crystal & space group & system & method & remark & result & expt. \\
\hline
Ag2ZnIn & R3m & - & LDA & - & density of states within about 0.2 eV of the Fermi energy 0.324 states/eV per atom; avg. Fermi velocity vF 11.02 10⁵ m/s & - \\
Sn₄SSeTe₂ & #166 & - & PET-MAD-S 1.6 (machine-learned potential) & - & arithmetic mean of the Voigt and Reuss shear moduli 23.88 GPa; VRH-averaged elastic modulus E 60.57 GPa; single-crystal elastic constant C11 74.29 GPa; single-crystal elastic constant C12 25.69 GPa; single-crystal elastic constant C13 32.30 GPa; single-crystal elastic constant C33 63.44 GPa & - \\
Ba₂InPO₆ & #225 & +1.5% biaxial strain in the (001) plane & DD-r2SCANH & - & theoretical bandgap 3.01 eV & - \\
SiO₂ & #72 & - & HSE06 & - & theoretical bandgap 7.62 eV & SiO2 (quartz, P3121): band gap 9.0 eV (approximate) \\
LuAlWO6 & P312 & - & AK13 & - & mh* (harmonic average over directions) 2.051 m₀ & - \\
Rb₂Li₂ZnCdSe₄ & #21 & - & r2SCAN & - & wavenumber of the lowest-lying optical phonon at the Brillouin zone centre (negative if imaginary) 52.54 1/cm; mean clamped-ion dielectric constant 4.613; directionally averaged long-wavelength refractive index 2.148 & - \\
CsBiN & #12 & +2% biaxial strain in the (010) plane & PBEsol & - & density of states within about 0.2 eV of the Fermi energy 0.574 states/eV per atom; total energy per atom referenced to zero strain 1.658 meV atom⁻¹; direction-averaged in-plane stress σip (positive for tension) 0.332 GPa & - \\
Ba₂PCl & #166 & - & PET-OMAD-S (machine-learned potential) & - & formation energy per atom -1.67 eV/atom & - \\
PbHg₂ZnSe₄ & #6 & - & HSE06 & - & theoretical bandgap 0.92 eV & - \\
HfPd₆In & #123 & - & r2SCAN & - & cell length a 3.993 Å; lattice parameter c 7.976 Å; crystal density 12.17 g cm⁻³; average distance from each atom to its closest neighbor 2.802 Å & - \\
CsZn₄BiAs₂ & #123 & +1% uniaxial strain along [001] & HISS & doubtful & theoretical lowest direct bandgap 0.382 eV & - \\
PbSnAs2 & I-42d & on the lattice of CdSnAs2 & PBEsol & - & density of states within about 0.2 eV of the Fermi energy 0.466 states/eV per atom & - \\